Calculated properties

reaction Ti(CH3CH(CH3)O)2* → Ti(CH3CH(CH3)O)(CH3C(CH3)O)* + H* on Si-terminated C49-TiSi2(021) (axes a < c < b) | r2SCAN+rVV10//rev-vdW-DF2 (remark: the same calculation in rev-vdW-DF2 missed its lab check; the surface itself rearranges; the barrier may be too low, as DFT didn't follow the whole path; the saddle is mainly another motion than the bond's breaking) | activation energy (E$_a$) relative to the adsorbed reactant state 1.22 eV
Σ3 (112)[1$\bar{1}$0] symmetric tilt grain boundary of CsCl-structured RuAl with substitutional Mg on Ru sites, 2.29 solute atoms/nm² | r²SCAN (remark: the solute changed the boundary's structure) | shortest Mg-Ru contact 2.59 angstrom | shortest Mg-Al contact 2.66 angstrom | Mg solute Bader net charge 1.58 e | Δδ$_n$ (normal expansion, relative to clean GB) 0.05 angstrom
3C-SiC in F-43m, interstitial Ni | G0W0@r2SCAN + r2SCAN relaxation energies (remark: a lower state may be missing; less sure for a partly filled d or f shell; not converged with the cell's size; not checked against measurements) | (+/0) level relative to the valence band maximum 0.65 eV
*SiHF → *SiF + *H over Mo(110) | RPBE//rev-vdW-DF2 | activation energy (E$_a$) relative to the adsorbed reactant state 0.13 eV
amorphous SiO2 with 4.1 OH per nm², reaction W(CO)6 → W(CO)5* + CO, 1.45 nm² cell | r2SCAN+rVV10 (remark: one patch of a glass that a learned potential made; the slab has a lower form) | length of the new W-O bond in the product 2.41 angstrom
the reaction Hf(HN(CH3)2)(N(CH3)2)N* → Hf(N(CH3)2)N* + HN(CH3)2* on Hf/N-terminated HfN(100) | RPBE//rev-vdW-DF2 (remark: this method puts whole depositions too far uphill; the program warned about an electronic state) | energy of reaction with all species adsorbed separately 0.58 eV
gaseous AlMe2(nPr), name: dimethyl(propyl)aluminium | ωB97M-V//ωB97X-D3(BJ) | C 2p component of the MO emptied upon vertical ionization 73 % | H 1s component of the MO emptied upon vertical ionization 12 % | Al 3p component of the MO emptied upon vertical ionization 9 % | rms radius of the orbital vacated by ionization without geometry relaxation 2.0 angstrom
FeSi-type RuSi in No. 198, substitutional C impurity at the Si site ($\mathrm{C_{Si}}$), each chemical potential set to the energy per atom of the pure element | HSE06 (remark: an unsure finite-size correction; not checked against measurements) | defect formation energy E^f for a mid-gap Fermi level 4.40 eV | thermodynamically stable charge state at E$_F$ = E$_{VBM}$ + E$_g$/2 0.00 e | formation energy (charge 0, Fermi level at VBM) 4.40 eV
Ti dopant at the fcc-Cu Σ17[001](410) STGB, solute swapped for a Cu atom 2.2 Å from the plane of the boundary, one per 0.79 nm² of boundary area | r²SCAN (remark: this method missed its lab check) | solute binding energy relative to a substitutional site in bulk Cu, negative if bound -0.11 eV
[NbO(H$_3$SiO$_4$)(OH)$_3$(H$_2$O)]- (solvent: water), distorted octahedral, singlet, ligand bound by 1 O, protonated at O ×3; ligand, in any protonation state: silicate | ωB97M-V/SMD//B3LYP-D4 with no outer waters | Nb partial atomic charge (IAO) 1.81 e | IAO charge on the H$_3$SiO$_4$ ligand -0.69 e | mean partial charge per coordinated hydroxide in the intrinsic atomic orbital basis -0.50 e | intrinsic atomic orbital (IAO) partial charge of the oxo ligand -0.74 e | IAO-derived charge of the aquo ligand 0.12 e | most positive H atomic charge (IAO) 0.425 e
diamond cubic Si, C-Pt pair ($\mathrm{C_{i}}$–$\mathrm{Pt_{Si}}$), charge -1, spin 1/2, about Cs symmetry, nucleus: Si with 1 C at 1.81 Å and 3 Si at 2.34 to 2.42 Å, 1.81 Å from the atom with the most spin | DD-PBE0 on HSE06 geometries (remark: the isotropic part lacks core polarization) | isotropic ²⁹Si hyperfine parameter A$_{iso}$ 26.8 MHz | anisotropic HF interaction constant b for ²⁹Si (defined by A∥ = a + 2b) -0.43 MHz
gas-phase dissociative ionization e⁻ + MoCp(CO) → Mo(CO)⁺ + Cp + 2 e⁻ | CCSD(T)//ωB97X-D3(BJ) (remark: not checked against measurements; a large triples correction; a ground state's spin is unsure) | thermodynamic energy threshold E$_{thr}$ at 0 K 10.61 eV
amorphous In2O3, O atom (neighbours In at 2.12 Å (which has 5 O), In at 2.15 Å (5 O), In at 2.24 Å (4 O), In at 2.43 Å (5 O); 2.59 Å from the defect) at interstitial H (charge -1; as H on metal; nearest metals In at 1.9 Å, In at 1.9 Å, In at 2.6 Å, In at 2.6 Å and In at 3.8 Å) | r2SCAN ΔSCF (remark: not checked against measurements; a learned potential made the glass; usually not the lowest form at this charge; without the cell's charged background, about 0.2 eV higher per unit of positive charge) | ΔBE(O 1s) relative to the O mean in the defect-free film -0.02 eV
gas-phase reaction MoCl5(NH2) → MoCl5 + NH2 | ωB97M-V//PBE0-D3(BJ) (remark: not checked against measurements; unsure, as CCSD(T) disagrees) | DH_298 (bond dissociation enthalpy) 125.0 kJ/mol | Gibbs free energy of reaction at 298 K and 1 bar 77 kJ/mol | Gibbs free energy of reaction at 500 K and 1 bar 44 kJ/mol | Gibbs free energy of reaction at 700 K and 1 bar 12 kJ/mol
Lu-substituted GaN in the layered hexagonal phase, kept flat, with Lu at 8.33% cation-site occupancy, in-plane cell vectors of the wurtzite phase's (0001) plane scaled by 0% biaxial strain, one special quasi-random Ga$_{44}$Lu$_4$N$_{48}$ cell | r²SCAN (remark: not checked against measurements) | a lattice parameter 3.228 angstrom | cell length c 5.144 angstrom
an extra Cd atom in organosilicate glass (SiCOH) with two methyl groups to three Si, charge +1, mean over cells' lowest sites | r²SCAN (remark: the glass is a bond-switching model) | Bader charge on the Cd atom 0.84 e | total magnetization 1 Bohr magnetons
gas-phase dissociative ionization e⁻ + IrCp(C2H4) → Ir(C2H4) + Cp⁺ + 2 e⁻ | B2GP-PLYP-D3(BJ)//ωB97X-D3(BJ) (remark: not checked against measurements) | thermodynamic energy threshold E$_{thr}$ at 0 K 12.23 eV
ZrCl⁺ formation from gaseous ZrOCl⁺ by neutral loss of O | ωB97M-V//ωB97X-D3(BJ) (remark: not checked against measurements) | ΔE$_{diss}$(0 K) 7.17 eV
amorphous Si$_3$N$_4$ bearing 4.3 fluorine atoms and 4.3 NH groups per square nanometer, reaction HfCl4 → HfCl3* + Cl* (opening one of the surface's Si-N bonds), 1.16 nm² supercell | r2SCAN+rVV10 (remark: one patch of a glass that a learned potential made; the saddle covers only part of the step; the slab has a lower form) | d$_{TS}$(Hf–N) of the bond formed in the reaction 2.08 angstrom | d$_{TS}$(Cl–Si) of the bond formed in the reaction 2.35 angstrom | d$_{TS}$(Hf–Cl) of the bond cleaved in the reaction 2.68 angstrom | d$_{TS}$(N–Si) of the bond cleaved in the reaction 2.47 angstrom | lower bound for the imaginary normal-mode frequency of the first-order saddle point 145 cm⁻¹
wurtzite AlN with Be on 4.17% of the cation sites and Si on 4.17% of the cation sites, stress-free, one quasi-random Al44Be2Si2N48 cell, single domain | r²SCAN (remark: the same calculation in r2SCAN+rVV10 missed its lab check) | piezoelectric strain constant d$_{33}$ 4.7 pm/V | piezoelectric strain constant d$_{31}$ -1.9 pm/V | piezoelectric strain constant d$_{15}$ -2.1 pm/V | d33,f piezo coefficient of a clamped thin film (c-axis direction) 3.67 pm/V
TiF4 adsorbed on hydroxylated monoclinic HfO2(-111), with 2.3 terminal OH and 2.3 bridging OH per nm², coverage 0.76 per nm², intact | r2SCAN+rVV10 (remark: not checked against measurements; distant slab atoms move, so it may depend on the cell's size) | E$_{ad}$ (negative values indicate attraction to the surface) -3.02 eV
free pair of neutral vanadium and tantalum atoms, pair energy minus the sum of the isolated-atom energies, lowest state found | scalar-relativistic r2SCAN (remark: not checked against measurements) | two-body interaction energy at 0.3 Å separation 9355.1 eV | two-body interaction energy at 0.35 Å separation 6228.5 eV | two-body interaction energy at 0.4 Å separation 4237.4 eV | two-body interaction energy at 0.45 Å separation 2945.0 eV | two-body interaction energy at 0.5 Å separation 2100.2 eV | two-body interaction energy at 0.6 Å separation 1136.8 eV
gas-phase reaction HfCpCl3 + Si(NH2)3 → HfCpCl2 + SiCl(NH2)3, second reactant: a molecular model of a K centre, which is a threefold Si with an unpaired electron; surface modeled: silicon nitride | ωB97X-D3(BJ) | q$_{Hirshfeld}$(Hf) in product 1 0.46 e | new Si–Cl bond length in the second product 2.07 angstrom | MBO of the newly formed Si–Cl bond in product 2 1.10 | Hirshfeld atomic charge of Si in the second reaction product 0.44 e
TiN in No. 225, under uniaxial compression along [100], all other stress components relaxed | r²SCAN (remark: past the first instability in r2SCAN) | ΔV/V$_0$ at a compressive strain of 26% -12.0 % | ΔV/V$_0$ at a compressive strain of 28% -10.9 % | ΔV/V$_0$ at a compressive strain of 30% -8.2 %